{"compound": "orthorhombic InS", "system": "(001) face, 5.9 Å slab", "method": "PBE+D4", "ionization energy [eV]": 5.44}
{"compound": "ordered K2AgAs0.5P0.5", "space_group": "Amm2, #38", "method": "PBE", "energy of formation [eV/atom]": -0.38}
{"compound": "CdAl5", "space_group": "P2/m, #10", "method": "PET-OMAD-S (machine-learned potential)", "energy of formation [eV/atom]": 0.07}
{"compound": "ferroelectric orthorhombic ZrO2", "system": "(010) face, 10.1 Å slab", "method": "r2SCAN", "surface energy [J/m2]": 1.91, "experiment": "ZrO2 (monoclinic, P21/c): mean surface energy 3.4 J/m² (surface enthalpy, anhydrous surface, averaged over facets, calorimetry on nanoparticles)"}
{"compound": "theta-Al2O3", "system": "(001) face, 10.9 Å slab", "method": "AM05", "remark": "doubtful: it includes the strain energy of another functional's geometry", "surface energy [J/m2]": 1.51, "experiment": "Al2O3 (phase not stated): mean surface energy 0.905 J/m² (face)"}
{"compound": "ordered Mo0.75W0.25O3", "space_group": "P1, #1", "method": "PBE+rVV10L+U", "hole mass (harmonic mean over directions) [m_e]": 4.015, "energy of mixing from WO3 and MoO3 in the P21/c structure [meV/atom]": 2.106}
{"compound": "W3MoSTe7", "space_group": "Pm", "method": "PBEsol", "density of states within about 0.4 eV of the Fermi level [states/eV per atom]": 0.299}
{"compound": "ordered PbS0.5Se0.5", "space_group": "P3m1, #156", "system": "(11-20) face, 10.4 Å slab", "method": "optB88-vdW", "ionization energy [eV]": 4.61}
{"compound": "tungstenite (WS2)", "space_group": "P63/mmc, #194", "system": "Cr_{W}, 12.5% Cr doping", "method": "LDA", "remark": "doubtful", "calculated widest gap near the Fermi level [eV]": 0.656, "calculated gap between filled and empty levels [eV]": 0.656, "experiment": "undoped WS2 (layer-type, P63/mmc): band gap 1.35 eV"}
{"compound": "GeSi2", "space_group": "P3m1, #156", "system": "(11-20) face, 3.9-Å-thick slab passivated with hydrogen", "method": "HSE06@PBE", "calculated smallest direct gap [eV]": 2.841}
{"compound": "Cs2NaAlCl6", "space_group": "Fm-3m, #225", "system": "neutral H_{i}, 30-atom supercell", "method": "r2SCAN", "net spin moment of the cell [μB]": 1, "largest spin moment on one atom [μB]": 0.228}
{"compound": "ordered Si2Sn0.5Ge0.5C", "space_group": "I-4, #82", "method": "PBEsol", "energy of formation [eV/atom]": 0.22}
{"compound": "ScCuS2", "space_group": "P3m1, #156", "system": "(11-20) face, 9.3 Å slab", "method": "LAK", "ionization energy [eV]": 5.07}
{"compound": "Na2Sb4O11", "space_group": "R-3c, #167", "system": "neutral v_{O} (site 3 of 3), 34-atom simulation cell, with respect to the elemental phases", "method": "LDA", "remark": "doubtful: it includes the strain energy of another functional's geometry", "defect formation energy [eV]": 3.04}
{"compound": "FeNiB", "space_group": "Ima2, #46", "system": "(010) face, 10.0 Å slab", "method": "LDA", "net moment [μB/atom]": 0.84}
{"compound": "CsKPdBr4", "space_group": "Pmmm, #47", "method": "PBE", "calculated widest gap near the Fermi level [eV]": 1.613, "calculated gap between filled and empty levels [eV]": 1.304}
{"compound": "brucite (MgH2O2)", "system": "two-dimensional structure, 3-layer stack", "method": "LDA", "remark": "doubtful", "hole mass (harmonic mean over directions) [m_e]": 1.032}
{"compound": "gamma-TiCu", "space_group": "P4/nmm, #129", "system": "(100) face, 6.2 Å slab", "method": "PBE", "density of states within about 0.2 eV of the Fermi level [states/eV per atom]": 1.125}
{"compound": "rhombohedral LaGaO3", "space_group": "R-3c, #167", "system": "neutral La_{Ga}, 30-atom supercell", "method": "PBEsol", "mean outward shift of the defect site's first shell of neighbours [Å]": 0.224, "largest shift of a host atom [Å]": 0.685}
{"compound": "zinc-blende AlAs", "system": "(110) face, 8.1 Å slab", "method": "HSE06", "electron affinity [eV]": 3.97, "experiment": "AlAs (F-43m): electron affinity 3.5 eV (300 K)"}
{"compound": "ordered GaTe0.5Se0.5", "space_group": "P-3m1, #164", "method": "r2SCAN+D3(BJ)", "remark": "doubtful", "mean electron mass [m_e]": 0.14}
{"compound": "ZrSnS2Se2", "space_group": "P2/m, #10", "system": "two-dimensional structure, 2-layer stack", "method": "PBE+D3(BJ)", "density of states within about 0.2 eV of the Fermi level [states/eV per atom]": 0.166}
{"compound": "wurtzite BP", "space_group": "P63mc", "system": "(11-20) surface, 4.7 Å film", "method": "LDA", "remark": "doubtful: the gap is so narrow that the bands may be crossed or inverted", "calculated band gap [eV]": 0.06, "experiment": "bulk BP (zinc blende, F-43m): band gap 2.0 eV"}
{"compound": "VMoC", "space_group": "Cm, #8", "system": "Nb_{V}, doped with 25% niobium and biaxially strained by +1% in the (11-20) plane", "method": "PBEsol", "density of states within about 0.4 eV of the Fermi level [states/eV per atom]": 0.492}